Calculated properties

When H replacing As in zinc-blende indium(III) arsenide [F-43m] (charge state +2, off-site H (interstitial–vacancy-like), free-carrier scattering neglected, defect concentration 1×10²⁰ cm⁻³) is calculated with PBEsol (partly with r2SCAN force constants) + T-matrix and Boltzmann transport (remark: the same calculation in r2SCAN missed its lab check on dopants that give free carriers; the defect's scattering is probably a little low; the host's gap nearly or wholly closes in this functional), the reduction of the lattice thermal conductivity at 300 K is 65 % and the added thermal resistivity at 300 K is 88 m K/kW.
When the second intermediate in the aqueous cleavage of the Si-C bond of Si(NH2)3-CH2SiH3 (a cluster model of SiCN) by water (3 further explicit waters, in pure water, associative path; at this point: adduct) is calculated with B3LYP-D4/C-PCM, the Si-C distance (bond to the leaving group) is 1.965 Å.
When a surface O atom (bonded to Si, and to Si of the adsorbate; 0.5 Å below the adsorbate-free surface's top heavy atom) beside reacted SiH3(NiPr2) (split into C6H16NSi (on O) and H (on Si)) on amorphous SiO2 with 4.1 OH per nm² (coverage 0.69 per nm²) is calculated with r2SCAN on r2SCAN+rVV10 geometries (remark: one small patch, and a learned potential made the glass; the surface is metastable, as it has a lower form; other products may be lower), the Bader charge of O (ground state) is -1.63 e and the Bader charge of O (with the core hole, counting its charge) is -0.92 e.
We ran HISS on near-interfacial V_O in an amorphous ZrO2/SiO2 bilayer, both layers amorphous (0.3 Å into the amorphous ZrO2 from interface 1, total charge +2, reaction: H in the O vacancy + H on a nearby anion → the vacancy + H2) (remark: one path at one site in one model; not checked against measurements) and found that its reverse barrier is 1.73 eV.